DFT results

crystal	space group	case	theory	remark	result	observed
sphalerite-type CdSe	-	-	DFT (r2SCAN)	-	harmonic mean of the directional hole effective masses 0.228 m0	CdSe (P63mc): hole mass = 0.6 m_e
C10H9BrClNO2	P2_1	at 4 GPa	rVV10	doubtful	harmonic mean of the directional hole effective masses 2.833 m0	-
LaYScAlO6	R3	-	DFT (PBEsol)	doubtful	harmonic mean of the directional hole effective masses 1.037 m0	-
C4H6N4O3S2	P-1	at 2 GPa	rVV10	doubtful: the cell isn't fully relaxed	harmonic mean of the directional hole effective masses 4.671 m0	-
Kr	Im-3m	at 2 GPa	LDA+SOC	-	harmonic mean of the directional hole effective masses 1.343 m0	-
AuCl3	P21/c	+1% biaxial strain in the (001) plane	r2SCAN+D3(BJ)	doubtful	harmonic mean of the directional hole effective masses 2.416 m0	-
C20H18	C2	-	r2SCAN+D3(BJ)	-	harmonic mean of the directional hole effective masses 3.155 m0	-
C4Si	R3m	+2.4% uniaxial strain along [0001], other dimensions held	DFT (PBEsol)	-	harmonic mean of the directional hole effective masses 0.554 m0; strain energy 10.81 meV/atom; σ (uniaxial, tension positive) 18.87 GPa	-
Ge6SnSi3C6	Pm	+2% biaxial strain in the (001) plane	rSCAN	-	harmonic mean of the directional hole effective masses 0.395 m0	-
LaAsO4	I4_1/amd	-	DFT (PBEsol)	doubtful	harmonic mean of the directional hole effective masses 1.716 m0	-
S	P3_221	+4.5% biaxial strain in the (11-20) plane, other dimensions held	TASK	-	harmonic mean of the directional hole effective masses 1.483 m0	-
Al6PAs2Sb3	Cm	-	DFT (PBEsol)	doubtful: it relaxed to a cell whose proportions differ from the given one's by over 8%	harmonic mean of the directional hole effective masses 0.230 m0	-